Simulation summary

Pt0.5Ir0.5Ge (Pnma, #62), randomly mixed alloy
functional: r²SCAN
heat of formation: -0.5 eV per atom

SrLaGaO4 (I4mm), Ga vacancy
functional: r²SCAN with HSE06 band edges
unpaired-spin count for q = -2: 1
unpaired-spin count for q = -3: 0.00

monoclinic CaIn2F8 (C2/m, #12), O at the F position, site 8j at 0.14 0.19 0.32
functional: r²SCAN with HSE06 band edges
remark: further charges may be stable
zero-phonon line for hole capture in charge state -1: 3.97 eV
d_FC (hole capture, initial charge state -1): 1.86 eV
mean phonon energy ħω for hole capture at q = -1: 39 meV
lower bound on the Huang–Rhys factor S for hole capture in charge state -1: 47.2
ΔE_b (classical, nonradiative hole capture, q = -1): 0.60 eV
E_em (radiative h⁺ capture, initial charge -1): 2.11 eV

tetragonal AgAl3As2Se2 (P-4m2, #115), As on the Al site, site 1d at 0 0 0.5, in the growth that favours it most
functional: r²SCAN with HSE06 band edges
remark: further charges may be stable
defect formation energy at mid-gap: 1.48 eV

tetragonal Pt4Zn3Al (I4/mmm, #139), (114) slab, Pt4Zn3Al termination above Pt4Zn3Al
functional: r²SCAN
γ_surf: 1.4 J m⁻²

tetragonal Ti2Pt2AlSb (I-42d, #122), (112) slab, AlSb termination above Pt, from the bulk band edges
functional: HSE
conduction band minimum below the vacuum level: 3.7 eV

Zn2SeS (P3m1), Se vacancy
functional: r²SCAN with HSE06 band edges
(2+/0) CTL above the VBM: 1.11 eV
(2+/0) CTL below the CBM: 1.54 eV
(0/2−) CTL above the VBM: 2.48 eV
(0/2−) CTL below the CBM: 0.18 eV

CaAu3Ga (Pa-3), (110) surface, ending in half a plane of Ca2Ga2 over Au
functional: r²SCAN
mean in-plane tensile surface stress: 1.3 N/m

η-AuSn4 (Ccce, #68), (001) slab, 2 Sn termination above Au
functional: r²SCAN
γ_surf: 0.5 J m⁻²

hexagonal Ba3V2O3S4 (P63, #173), (11-20) slab, Ba termination above S, from the bulk band edges
functional: r²SCAN
valence band maximum below the vacuum level: 2.7 eV

inverse spinel Zn2SnO4 (Imma, #74), Dy at the Zn position, site 4e at 0 0.25 0.64, in the growth that favours it most
functional: r²SCAN with HSE06 band edges
remark: further charges may be stable
defect formation energy at mid-gap: 0.06 eV

hexagonal LaNiZn (P-62m, #189), (11-21) slab, half a layer of Zn termination above 2 Ni
functional: r²SCAN
work function Φ: 3.0 eV